DFT results

reaction Rh(acac)(cod)* → Rh(CH3C(O)CHC(CH2)O)(cod)* + H* on Rh(111) precovered with 10.2 Si per nm², 1.57 nm² cell, acac: acetylacetonate, cod: 1,5-cyclooctadiene
functional: harmonic transition-state theory on rev-vdW-DF2
remark: this method missed its lab check on clean surfaces' barriers; a bond is so stretched that an adsorbate may be little more than its pieces; an adsorbed state may be short-lived; may be too fast, as any rise to the separated fragments isn't counted
log10(k_f/s⁻¹) at 200 °C: 1.1
log10(k_f/s⁻¹) at 300 °C: 3.2
log10(k_f/s⁻¹) at 400 °C: 4.6

reaction Ru(tmm)(CO)3* → Ru(CO)3* + tmm* on Ru(0001) precovered with 7.5 CO per nm², 1.59 nm² cell, tmm: trimethylenemethane
functional: harmonic transition-state theory on RPBE//rev-vdW-DF2
remark: a lower path may have been missed; only an estimate, as no saddle converged; may be too fast, as any rise to the separated fragments isn't counted; the reactant is unbound in this method, so this means little
log10(k_f/s⁻¹) at 200 °C: -0.7
log10(k_f/s⁻¹) at 300 °C: 1.7
log10(k_f/s⁻¹) at 400 °C: 3.4